An O atom (neighbours Ga at 1.87 Å (which has 3 O), Ga at 1.94 Å (3 O), Zn at 2.21 Å (4 O), In at 2.34 Å (5 O); 2.79 Å from the defect) at an O vacancy holding one H (charge 0; as H on metal; the missing O was bonded to 1 In and 2 Ga; nearest metals Ga at 1.8 Å, Ga at 2.2 Å, In at 2.4 Å, In at 3.2 Å and In at 3.7 Å) in non-crystalline InGaZnO4 formed by cooling at 3 kelvin per picosecond was studied in r²SCAN (remark: not checked against measurements; a learned potential made the glass; it may ionize in a larger cell; this form is never the stable one in HSE06), where its contact hyperfine parameter for O-17 equals -68.2 MHz, its principal ¹⁷O HFCC (smallest in magnitude) equals -59.7 MHz, its intermediate-magnitude principal value of the ¹⁷O hyperfine tensor equals -60.2 MHz and its ¹⁷O hyperfine principal value (largest in magnitude) equals -84.6 MHz.

Within r²SCAN, an O atom (neighbours Ga at 1.96 Å (which has 4 O), Ga at 1.98 Å (5 O), Ga at 2.07 Å (6 O), In at 2.28 Å (5 O); 2.75 Å from the defect) at an O vacancy holding one H (charge 0; as H on metal; the missing O was bonded to 3 Ga; nearest metals Ga at 1.8 Å, Ga at 2.1 Å, Ga at 2.1 Å, In at 3.2 Å and Ga at 3.4 Å) in amorphous In-Ga oxide (In:Ga = 1:5) (remark: not checked against measurements; a learned potential made the glass; it may ionize in a larger cell; this form is never the stable one in HSE06) is found to have a contact hyperfine parameter for O-17 of -53.4 MHz, a principal ¹⁷O HFCC (smallest in magnitude) of -46.4 MHz, an intermediate-magnitude principal value of the ¹⁷O hyperfine tensor of -46.6 MHz and a ¹⁷O hyperfine principal value (largest in magnitude) of -67.4 MHz.